Al5Mo in C2/c; HISS; N(E) within ~0.4 eV of E_F 0.216 states/eV per atom
GaRu4Zr3 in R-3m, In replacing Ga, 1-in-4 replacement; HSE06; energy of substitution 0.6 eV
Ge2IrNi3 in Pmc21, Ga replacing Ge (next to 4 Ir and 5 Ni), 1-in-8 replacement; HISS; N(E) within ~0.4 eV of E_F 0.244 states/eV per atom
Ba2Cu2S5Th in C2/m; HSE06; formation energy from the elements -1.8 eV/atom
UCo in I213, (110) surface, 8.8 Å film; SOGGA; largest single-site spin moment (m_max) 1.062 Bohr magnetons
Br3Ca3Sb in Pm-3m, neutral Br antisite on the Sb site, 28-site supercell; r2SCAN (remark: doubtful); cell spin magnetic moment 0.100 Bohr magnetons; largest single-site spin moment (m_max) 0.004 Bohr magnetons
CuSbTe in Pnma; r2SCAN (remark: without LO-TO splitting); maximum zone-center phonon frequency (no LO-TO splitting) 197 1/cm
Co5CuNi (11-20) in R3m, film 3.7 angstroms in thickness; r2SCAN; net spin moment 1.5 μB per atom
SSeSnSr in Cm; r2SCAN-L (remark: doubtful: it includes the strain energy of another functional's geometry); alloy formation enthalpy from the Cm parent compounds SrSnS2 and SrSnSe2 7.628 meV per atom
Mg2Zn2Al, (100) film, about 13 Å thick (on the ordered crystal's own axes), with Pb for the outermost Mg; HISS; calculated band gap 0.0 eV
CoFePt (100) in Imm2, film 6.6 angstroms in thickness; PBEsol; nearest-neighbor distance averaged over all atoms 2.450 Å; slab thickness between the outermost nuclei 5.172 Å; minimum atomic pair distance r_min 2.383 Å
Mo4Ni3 in Cmmm, Pb replacing Mo (15-fold site), 1-in-16 replacement; optB88-vdW; N(E) within ~0.4 eV of E_F 1.127 states/eV per atom
Cs3IrH6 in Fm-3m, (110) surface, 12.7 Å film; LDA (remark: doubtful: it includes the strain energy of another functional's geometry); surface formation energy 0.4 J/m²
Mg6Sn3Sr2 in P31m, neutral Mg antisite on the Sn site, 33-atom supercell, elemental reference states; HSE06 (remark: doubtful: it includes the strain energy of another functional's geometry); energy of formation 1.8 eV
Cu8Ti in I4/mmm, Ag replacing Cu (next to 10 Cu and 2 Ti), 1-in-24 replacement; HSE06 (remark: doubtful: it includes the strain energy of another functional's geometry); energy of substitution 0.4 eV
HfS6Zr3 in C2/m; SevenNet-l3i5 (machine-learned potential); K_0 72 GPa